First-principles data

AgCaAs (P6_3mc) was studied in N12-SX, where its computed minimum direct band gap equals 0.420 eV.
OF2 (I4_1/amd) (0.5 GPa) was studied in HSE06+D3(BJ), where its computed minimum direct band gap equals 5.567 eV.